Simulation summary

Within LAK on r2SCAN geometries, an O atom (bonded to 1 In and 3 Zn; 3.24 Å from the defect) at an O vacancy holding two H (charge 0; as two H on metals; the missing O was bonded to 1 In and 2 Zn; nearest metals Zn at 1.9 Å, In at 2.1 Å, Zn at 2.1 Å, Zn at 2.8 Å and Zn at 3.0 Å) in amorphous mixed oxide of indium, gallium and zinc in the atomic proportions 5:1:6 (remark: such values missed their lab check; a learned potential made the glass; includes a lasting rearrangement of the glass; the sign means little, as η is near 1) is found to have a quadrupole coupling C_Q of ¹⁷O of -1.31 MHz.
Within r2SCAN on HSE06 geometries, substitutional Cr in diamond-cubic germanium [Fd-3m] (at the measured lattice, charge -1, spin 3/2, about C3v symmetry, nucleus: Ge with 3 Ge at 2.42 to 2.46 Å and 1 Cr at 2.46 Å, 2.46 Å from the atom with the most spin, mean of 3 alike) (remark: may be spin-contaminated; sensitive to the k-mesh) is found to have a net spin on the atom (in its Voronoi cell) of -0.103 electrons.
A Sn substitutional on Hf in hafnon (hafnium(IV) silicate) (charge +1, spin 1/2, about C1 symmetry, nucleus: Hf with 8 O at 2.05 to 2.28 Å, 2.12 Å from the atom with the most spin) was studied in PBEsol on HSE06 geometries, where its net spin on the atom (in its Voronoi cell) equals -0.008 electrons.
Within r2SCAN+rVV10, the etch step *GaF + F2(g) → *GaF-F + F (on 1 As), where F is shared with Ga (F2 splitting its F-F bond; once the site has reacted with 1 F2) on GaAs(110) (clean surface) (computational cell spanning 1.35 nm² in the surface plane) (remark: the molecule first splits at other atoms; the saddle covers only a later part of the step) is found to have a change in the cell's outward dipole (at the transition state, from the surface before the step) of -0.18 e Å.